Within PBEsol ΔSCF on r2SCAN+rVV10 geometries, a C atom (bonded to 3 H and C) of intact adsorbed EtOH on clean (10$\bar{1}$0)-oriented AlN surface (coverage 1.08 per nm²) (remark: its lab check passed, but had no case like this; at best metastable, as a reacted form is lower) is found to have a BE(C 1s) relative to E$_{vac}$ of the surface prior to adsorption (single-line experimental calibration) of 290.59 eV.
the gas-phase dissociative electron attachment e⁻ + FeCpCl → FeCp + Cl⁻ was studied in ωB97M-V//ωB97X-D3(BJ) (remark: not checked against measurements; a ground state's spin is unsure), where its thermochemical onset at 0 K equals 1.32 eV.
Within r2SCAN+rVV10, adsorbed Mn cluster of size n = 2 on Ru(0001) (lowest flat-lying form) is found to have a minimum Mn–Mn distance within the cluster of 2.94 Å, a shortest distance to a surface Ru atom of 2.51 Å, a Σq_Bader over the cluster atoms of 1.04 e, a net Hirshfeld spin moment of the cluster of 0.0 Bohr magnetons and a cluster adhesion energy referenced to the unrelaxed gas-phase cluster in its supported shape (positive means bound) of 6.90 eV.
An O atom (bonded to 2 Ga and 2 Zn; 3.24 Å from the defect) at interstitial H (charge +1; as a hydroxyl; nearest metals Zn at 2.4 Å, Ga at 2.5 Å, Zn at 2.7 Å, Zn at 2.7 Å and Zn at 2.7 Å) in amorphous In-Ga-Zn oxide (In:Ga:Zn = 1:1:4) was studied in DFT (r2SCAN) (remark: such values missed their lab check; a learned potential made the glass; includes a lasting rearrangement of the glass), where its ¹⁷O NMR quadrupolar coupling parameter C_Q equals 3.85 MHz and its quadrupole asymmetry parameter η equals 0.21.
A silicon self-interstitial (Si$_{\mathrm{i}}$) in VSi$_2$ in P6$_2$22 was studied in RPBE + transition-state theory with r2SCAN vibrations (remark: the same calculation in r2SCAN missed its lab check on diffusion in compounds), where its log10(D$_{defect}$,c / cm² s⁻¹) at 300 °C equals -7.9.
As in place of one Si atom 0.5 Å below the Si-terminated tetragonal MoSi2(112) surface was studied in BEEF-vdW on rescaled rev-vdW-DF2 geometries (remark: the same calculation in rev-vdW-DF2 missed its lab check on pure metals), where its reaction energy of As-for-Si substitution by AsH$_3$ gas, with 3/2 H$_2$(g) and solid Si as by-products equals -1.01 eV and its E$_{seg}$ (vs. equivalent site 4.4 Å deep, negative when this site is preferred) equals -1.02 eV.
the Si-terminated fluorite CoSi$_2$(111)/N/Si-terminated fluorite CoSi$_2$(111) junction with 11.4 N atoms/nm² (listed from the bottom up, close-packed rows parallel, the two leads twinned) was studied in RPBE (remark: the same calculation in r2SCAN missed its lab check; an idealized interface; a lower structure may exist), where its minimum work of separation equals 1.60 J/m^2.
the product complex for the gas-phase abstraction reaction RhF$_6$ + CH$_3$ → RhF$_5$ + CH$_3$F (triplet) was studied in PBE0-D3(BJ)//ωB97X-D3(BJ) (remark: not checked against measurements), where its relative enthalpy ΔH at 298 K (isolated reactants taken as zero) equals -357.6 kJ mol⁻¹.
Within DFT (r2SCAN), an In atom (bonded to 6 O; 3.52 Å from the defect) at an O vacancy holding two H (charge +2; as one H on metal and a hydroxyl; the missing O was bonded to 1 In and 2 Ga; nearest metals Ga at 1.6 Å, In at 2.1 Å, Ga at 2.7 Å, Ga at 3.0 Å and In at 3.2 Å) in amorphous indium gallium oxide with an atomic In:Ga ratio of 1:1 (remark: such values missed their lab check, which had only other elements; a learned potential made the glass) is found to have a ¹¹⁵In C_Q of -256 MHz and a quadrupole asymmetry parameter η of 0.24.
Rh-for-Ta substitution in amorphous Ta$_{50}$N$_{32}$O$_{18}$ (mean over sites) was studied in DFT (r2SCAN) (remark: not checked against measurements; a learned potential made the glass; some hops end in hardly any well; some hops differ from the host atom's; sites were chosen for an easy hop of the host's atom), where its vacancy-assisted diffusion activation energy measured from the Ta self-diffusion value (difference of migration barriers, less the binding to the vacancy) equals 0.17 eV.
Within r2SCAN-D4//ωB97X-D3(BJ), the gas-phase ligand exchange SiHCl3 + SiH2Cl2 → SiCl4 + SiH3Cl (remark: not checked against measurements) is found to have a ΔH$_{rxn}$ at 298 K of 6.8 kJ mol⁻¹.
Within DFT (r2SCAN), an In atom (bonded to 4 O and 1 H; to 5 O without the defect; 1.90 Å from the defect) at an O vacancy holding one H (charge +1; as H on metal; the missing O was bonded to 2 In and 2 Zn; nearest metals Zn at 1.8 Å, In at 2.1 Å, In at 2.5 Å, Zn at 2.6 Å and In at 3.1 Å) in a-In–Ga–Zn–O with cation ratio In:Ga:Zn = 3:1:2 (remark: such values missed their lab check, which had only other elements; a learned potential made the glass) is found to have a ¹¹⁵In C_Q of -101 MHz and a quadrupole asymmetry parameter η of 0.74.
Hf(OMe)4 adsorbed on Si(100)-(2×1), with one Cl on each dimer atom (coverage 0.85 per nm², intact) was studied in HSE06-D3//r2SCAN+rVV10 (remark: not checked against measurements; counts from the monomer, though the vapour can be largely dimers; at best metastable, as a reacted form is lower in r2SCAN+rVV10), where its adsorption energy, negative when adsorption is favourable equals -0.50 eV.
CH$_2$C(CH$_2$)OH* dissociation to CH$_2$C(CH$_2$)O* + H* at the (111) surface of copper was studied in harmonic transition-state theory on RPBE//rev-vdW-DF2, where its log10 of the forward rate coefficient in s⁻¹ at 200 °C equals 4.0, its log10 of the forward rate coefficient in s⁻¹ at 300 °C equals 5.5, its log10 of the forward rate coefficient in s⁻¹ at 400 °C equals 6.5 and its log10 of the reverse rate constant in s⁻¹ at 300 °C, per site at unit coverages equals 7.4.
Within r2SCAN+rVV10, (Ca, Hf)-codoped w-AlN with Ca on 16.7% and Hf on 16.7% of cation sites ((0001) film at +2% biaxial strain, one quasi-random Al32Ca8Hf8N48 cell) is found to have an average QTAIM atomic charge of Al of 2.48 e, an average QTAIM atomic charge of Ca of 1.44 e, an average QTAIM atomic charge of Hf of 2.31 e and an average QTAIM atomic charge of N of -2.28 e.
anatase TiO2 with 2 Al for Ti and 1 O vacancy in 12 formula units (lowest arrangement found, stress-free, space group C2/m) was studied in HSE06 on r2SCAN+rVV10 geometries (remark: not checked against measurements), where its calculated VBM–CBM gap equals 4.3 eV.